Relaxed structures from a DFT study of Pd on Al's site in InAl3P4 (P-43m)

They can include metastable forms and reference structures, such as a clean host or a free molecule. Learned potentials proposed many of the starting structures, and made any amorphous part.

A periodic cell (Al17In6P24Pd, charge -2, net moment 1 μB), relaxed in DD-RSH-CAM:
48
Lattice="-5.5794 -5.5794 5.5794 -5.5794 5.5794 5.5794 -5.5794 0 -11.1589" pbc="T T T"
P -7.024 -1.42 -9.693
Al -8.354 0.042 -8.316
P -9.671 -1.477 -7.026
P -7.091 1.522 -7.012
Al -8.303 -2.848 -5.613
In -5.635 0.044 -5.631
Al -8.418 2.732 -5.561
In -11.085 -5.536 -5.548
In -11.191 -0.083 -5.545
P -9.633 -4.056 -4.163
P -7.012 -1.47 -4.13
P -9.729 1.4 -4.087
Pd -11.154 -2.808 -2.799
Al -2.783 -0.003 -2.797
Al -11.151 2.781 -2.799
Al -8.382 -0.07 -2.748
P -7.03 -4.128 -1.451
P -4.11 -1.464 -1.454
P -12.572 1.402 -1.509
P -7.035 1.462 -1.479
P -9.698 4.157 -1.483
P -9.633 -1.545 -1.426
In -11.108 -0.082 -0.054
Al -8.329 -2.766 0.033
In -5.586 0.002 -0.007
Al -8.384 2.797 -0.029
P -9.692 -4.146 1.438
P -12.63 -1.474 1.431
P -9.71 1.457 1.439
P -4.116 1.452 1.438
P -7.035 4.117 1.438
P -6.994 -1.453 1.503
Al -11.17 -2.798 2.738
Al -13.95 0.043 2.72
Al -5.554 -2.799 2.825
Al -8.362 0.023 2.782
Al -11.157 2.782 2.788
Al -5.569 2.783 2.777
P -7.032 -4.145 4.127
P -9.729 -1.455 4.062
P -7.015 1.457 4.126
P -4.13 4.106 4.113
Al -8.395 -2.767 5.533
In -11.137 0.001 5.568
Al -8.34 2.798 5.594
P -7.09 -1.542 6.988
P -9.689 1.46 7.043
Al -8.34 -0.069 8.312

A periodic cell (Al17In6P24Pd, charge -3), relaxed in DD-RSH-CAM:
48
Lattice="-5.5794 -5.5794 5.5794 -5.5794 5.5794 5.5794 -5.5794 0 -11.1589" pbc="T T T"
P -7.028 -1.439 -9.698
Al -8.36 -0.003 -8.29
P -7.047 1.46 -7.074
P -9.703 -1.505 -7.005
In -5.661 0.011 -5.627
Al -8.357 2.694 -5.626
Al -8.367 -2.885 -5.548
In -11.196 -0.059 -5.535
P -9.676 -4.12 -4.101
P -7.04 -1.486 -4.102
P -9.706 1.429 -4.11
Pd -11.154 -2.807 -2.8
Al -5.595 -2.796 -2.778
Al -2.782 0.01 -2.8
Al -11.15 2.769 -2.799
Al -8.38 -0.03 -2.736
P -7.054 -4.138 -1.463
P -9.668 -1.487 -1.486
P -4.115 -1.454 -1.455
P -12.595 1.435 -1.487
P -7.005 1.487 -1.468
P -9.697 4.14 -1.473
In -11.103 -0.059 -0.07
Al -8.379 -2.728 -0.029
In -16.642 0.01 0.031
In -5.582 0.008 0.008
Al -8.382 2.798 -0.019
P -9.687 -4.148 1.412
P -12.596 -1.502 1.403
P -4.096 1.445 1.446
P -7.027 4.127 1.436
P -7.021 -1.456 1.492
P -9.718 1.472 1.456
Al -11.139 -2.795 2.731
Al -13.944 -0.007 2.692
Al -5.586 -2.797 2.831
Al -8.366 0.031 2.785
Al -5.552 2.785 2.767
P -7.037 -4.15 4.15
P -9.705 -1.462 4.078
P -7.01 1.474 4.107
P -4.104 4.094 4.088
Al -8.34 -2.73 5.594
In -11.141 0.011 5.554
Al -8.344 2.798 5.586
P -7.05 -1.483 7.046
P -9.716 1.484 7.036
Al -8.339 -0.03 8.302

A periodic cell (Al17In6P24Pd, charge +3), relaxed in DD-RSH-CAM:
48
Lattice="-5.5794 -5.5794 5.5794 -5.5794 5.5794 5.5794 -5.5794 0 -11.1589" pbc="T T T"
P -7.055 -1.451 -9.68
P -7.108 1.54 -7.093
P -9.751 4.175 -6.98
Al -8.339 -2.701 -5.598
In -5.521 0.062 -5.625
In -11.174 -0.023 -5.54
Al -8.419 2.875 -5.542
P -7.011 -1.405 -4.155
P -9.728 1.465 -4.13
P -9.666 -4.019 -4.024
P -12.682 -1.534 -4.018
Al -8.327 0.055 -2.863
Pd -11.172 -2.779 -2.763
Al -2.799 -0.006 -2.784
Al -11.17 2.807 -2.779
Al -5.582 2.797 -2.773
Al -14.004 0.045 -2.697
P -6.994 -4.099 -1.465
P -9.643 -1.536 -1.545
P -4.119 -1.46 -1.458
P -7.05 1.467 -1.455
P -9.702 4.124 -1.458
P -12.616 1.47 -1.429
Al -8.318 -2.855 0.038
In -11.165 -0.024 -0.027
In -5.597 -0.02 -0.022
Al -8.367 2.794 0.01
In -0.075 0.065 0.061
P -9.686 1.424 1.428
P -9.707 -4.105 1.475
P -12.611 -1.435 1.461
P -7.049 -1.447 1.459
P -4.183 1.482 1.481
P -7.051 4.122 1.475
Al -2.85 -0.007 2.732
Al -11.132 2.798 2.749
Al -5.593 -2.786 2.79
Al -8.375 -0.008 2.799
Al -5.626 2.802 2.846
Al -13.911 -0.008 2.867
P -7.052 -4.104 4.123
P -9.703 -1.447 4.133
P -4.151 -1.438 4.14
P -7.067 1.428 4.169
Al -8.433 -2.85 5.56
In -11.155 -0.019 5.612
Al -8.389 2.79 5.592
P -9.706 1.46 7.053

A periodic cell (Al17In6P24Pd, charge -1), relaxed in DD-RSH-CAM:
48
Lattice="-5.5794 -5.5794 5.5794 -5.5794 5.5794 5.5794 -5.5794 0 -11.1589" pbc="T T T"
P -7.026 -1.392 -9.676
Al -8.349 0.11 -8.339
P -9.642 -1.432 -7.043
P -7.117 1.632 -6.973
Al -8.261 -2.799 -5.66
In -5.616 0.103 -5.635
In -11.122 -5.475 -5.528
In -11.194 -0.115 -5.535
Al -8.479 2.783 -5.498
P -9.624 -3.947 -4.184
P -6.993 -1.443 -4.156
P -9.756 1.379 -4.067
Pd -11.163 -2.805 -2.789
Al -8.4 -0.107 -2.761
Al -2.792 -0.014 -2.789
Al -11.16 2.796 -2.79
Al -5.637 2.787 -2.824
P -12.565 1.381 -1.514
P -7.08 1.437 -1.48
P -9.713 4.186 -1.485
P -7.008 -4.109 -1.434
P -9.632 -1.632 -1.397
P -4.115 -1.468 -1.443
In -11.124 -0.113 -0.049
In -5.603 0 -0.009
Al -8.399 2.806 -0.032
Al -8.297 -2.801 0.088
P -9.714 1.439 1.422
P -4.153 1.471 1.437
P -7.047 4.113 1.444
P -9.703 -4.128 1.478
P -12.676 -1.429 1.464
P -6.988 -1.45 1.52
Al -5.527 -2.79 2.824
Al -8.371 0.02 2.79
Al -13.969 0.111 2.759
Al -11.146 2.79 2.776
Al -5.597 2.789 2.805
P -7.039 -4.127 4.103
P -9.754 -1.453 4.059
P -7.028 1.439 4.159
P -4.168 4.134 4.156
Al -8.445 -2.801 5.493
In -11.136 -0.002 5.587
Al -8.343 2.806 5.614
P -7.111 -1.628 6.976
P -9.664 1.439 7.061
Al -8.343 -0.106 8.34

A periodic cell (Al17In6P24Pd, charge +1, net moment 2 μB), relaxed in DD-RSH-CAM:
48
Lattice="-5.5794 -5.5794 5.5794 -5.5794 5.5794 5.5794 -5.5794 0 -11.1589" pbc="T T T"
P -7.035 -1.428 -9.687
P -9.681 -1.44 -7.045
P -7.078 1.544 -7.02
Al -8.314 -2.757 -5.627
In -11.162 -0.048 -5.567
In -5.553 0.052 -5.607
Al -8.427 2.824 -5.531
P -7.004 -1.439 -4.155
P -9.668 -4.033 -4.135
P -9.731 1.426 -4.11
Pd -11.162 -2.793 -2.787
Al -13.957 -0.029 -2.758
Al -8.363 -0.026 -2.821
Al -2.79 -0.013 -2.791
Al -11.162 2.798 -2.789
Al -5.607 2.786 -2.79
P -4.113 -1.467 -1.454
P -12.593 1.427 -1.467
P -7.062 1.437 -1.465
P -9.705 4.148 -1.472
P -6.999 -4.114 -1.443
P -9.666 -1.544 -1.45
Al -8.321 -2.83 0.047
In -11.153 -0.044 -0.014
In -5.593 -0.018 -0.018
Al -8.376 2.795 -0.014
P -9.692 1.434 1.433
P -4.166 1.464 1.441
P -9.705 -4.117 1.474
P -7.021 -1.456 1.47
P -12.64 -1.434 1.465
P -7.044 4.115 1.453
Al -5.557 -2.795 2.787
Al -13.939 0.046 2.819
Al -8.37 -0.009 2.79
Al -2.803 0.047 2.759
Al -11.137 2.788 2.772
Al -5.606 2.786 2.808
P -7.038 -4.118 4.107
P -9.719 -1.459 4.107
P -7.048 1.432 4.151
P -4.159 4.137 4.155
Al -8.419 -2.83 5.533
In -5.606 -5.528 5.602
In -11.146 -0.016 5.592
Al -8.364 2.793 5.596
P -7.075 -1.543 7.031
P -9.68 1.435 7.044

A periodic cell (Al17In6P24Pd, charge +1), relaxed in DD-RSH-CAM:
48
Lattice="-5.5794 -5.5794 5.5794 -5.5794 5.5794 5.5794 -5.5794 0 -11.1589" pbc="T T T"
P -7.061 -1.426 -9.668
P -7.177 1.559 -7.099
P -9.719 -1.467 -6.993
In -5.539 0.118 -5.706
Al -8.277 -2.747 -5.6
Al -8.465 2.834 -5.555
In -11.199 -5.46 -5.457
In -11.2 -0.102 -5.482
P -6.944 -1.391 -4.201
P -9.742 1.434 -4.121
P -9.568 -4.018 -4.049
P -12.731 -1.549 -3.988
Al -8.306 0.017 -2.872
Pd -11.163 -2.841 -2.787
Al -2.79 0.001 -2.789
Al -11.162 2.807 -2.789
Al -14.017 0.018 -2.709
P -9.592 -1.558 -1.592
P -6.946 -4.13 -1.473
P -4.11 -1.467 -1.467
P -12.583 1.437 -1.457
P -7.041 1.458 -1.486
P -9.678 4.15 -1.492
In -11.121 -0.102 -0.103
Al -8.293 -2.839 -0.024
In -5.605 -0.022 -0.031
Al -8.368 2.793 -0.019
P -9.679 -4.105 1.427
P -12.599 -1.465 1.415
P -9.684 1.397 1.391
P -7.038 -1.466 1.451
P -4.214 1.449 1.474
P -7.048 4.115 1.467
Al -11.107 2.787 2.728
Al -11.148 -2.798 2.769
Al -5.596 -2.795 2.809
Al -13.858 0.002 2.803
Al -8.371 -0.02 2.789
Al -2.88 0.003 2.778
Al -5.635 2.787 2.851
P -9.702 -1.471 4.124
P -7.062 -4.102 4.154
P -7.058 1.397 4.189
P -4.218 4.186 4.2
Al -8.447 -2.836 5.605
In -11.131 -0.023 5.605
Al -8.372 2.793 5.6
P -9.703 1.461 7.066

A periodic cell (Al17In6P24Pd, net moment 3 μB), relaxed in DD-RSH-CAM:
48
Lattice="-5.5794 -5.5794 5.5794 -5.5794 5.5794 5.5794 -5.5794 0 -11.1589" pbc="T T T"
P -7.034 -1.453 -9.697
P -9.704 -1.454 -7.027
P -7.057 1.454 -7.027
In -11.158 -5.57 -5.568
Al -8.366 -2.782 -5.576
In -11.16 -0.007 -5.565
In -5.572 0.007 -5.585
Al -8.369 2.798 -5.571
P -9.685 -4.119 -4.115
P -7.035 -1.452 -4.12
P -9.704 1.459 -4.12
Pd -11.161 -2.791 -2.78
Al -5.577 -2.786 -2.788
Al -13.951 0.011 -2.775
Al -8.362 0.012 -2.796
Al -2.788 0 -2.786
Al -11.158 2.79 -2.786
P -7.028 -4.121 -1.452
P -15.279 -1.454 -1.451
P -9.677 -1.455 -1.459
P -4.117 -1.458 -1.452
P -7.031 1.464 -1.455
P -9.699 4.123 -1.455
P -12.613 1.462 -1.45
Al -8.361 -2.793 0.004
In -11.153 -0.006 -0.01
In -5.581 -0.003 0.002
Al -8.369 2.79 0.002
P -9.695 -4.121 1.459
P -12.61 -1.45 1.458
P -7.036 -1.457 1.468
P -9.701 1.457 1.46
P -4.126 1.459 1.462
P -7.036 4.123 1.459
Al -11.155 -2.788 2.786
Al -5.58 -2.788 2.801
Al -13.944 0.003 2.799
Al -8.366 0.005 2.794
Al -2.792 0.002 2.788
Al -5.58 2.794 2.795
P -7.04 -4.121 4.13
P -9.696 -1.459 4.118
P -7.035 1.458 4.129
Al -8.372 -2.792 5.585
In -11.15 -0.004 5.582
Al -8.366 2.79 5.588
P -7.055 -1.453 7.047
P -9.705 1.463 7.043
